rhombohedral bismuth (101̄1) surface, 11.3 Å thick layer
functional: optB86b-vdW
remark: doubtful
work function: 4.47 eV
measured: Bi (R-3m): work function = 4.25 eV (photoelectric)

hcp nickel (0001) surface [P6₃/mmc, #194], 6.1 Å thick layer
functional: PBE
work function: 5.11 eV
measured: Ni (Fm-3m): work function = 5.35 eV

TaNbN2 [P-6m2], (11-20) surface, 8.9 Å film
functional: LDA
work function: 4.11 eV

CuAl₄ (001) surface [I4/m, #87], 7.9 Å thick layer
functional: PBE
work function: 4.26 eV

W₃Mn (0001) surface [R3̄m, #166], 3.6 Å thick layer
functional: LDA
work function: 4.60 eV

VMnSi₄ (100) surface [C2/m, #12], 15.1 Å thick layer
functional: PBEsol
remark: doubtful
work function: 4.94 eV

VZn3 [Pm-3m], (111) surface, 6.5 Å film
functional: PBEsol
work function: 4.37 eV

stage-1 LiC₆ (101̄0) surface, 14.9 Å thick layer
functional: optB88-vdW
work function: 5.82 eV

HfPtGe₂ (100) surface [Pmn2₁, #31], 7.6 Å thick layer
functional: optB86b-vdW
work function: 4.54 eV

C54 TiGe2 [Fddd], (001) surface, 11.0 Å film
functional: r²SCAN
work function: 4.17 eV

Li₄Mg₂AuGa (112̄0) surface [R3m, #160], 4.6 Å thick layer
functional: RPBE+D3
work function: 3.23 eV

LiAg2Ga [Fm-3m], (110) surface, 6.6 Å film
functional: PBEsol
work function: 4.16 eV

Ta₂Mo₂CN (100) surface [I4̄m2, #119], 6.5 Å thick layer
functional: PBEsol
work function: 4.17 eV

manganese phosphorus triselenide [R3̄, #148], two-dimensional crystal, 2-layer-thick film
functional: LDA
remark: not the ground state
work function: 4.97 eV

β-Sn-type indium antimonide (100) surface, 11.6 Å thick layer
functional: PBEsol
work function: 4.47 eV
measured: InSb (F-43m): work function = 4.77 eV (300 K, photoelectric emission)

Zr₂Ti₂VN₅ (010) surface [Imm2, #44], 6.5 Å thick layer
functional: r²SCAN
remark: doubtful
work function: 2.57 eV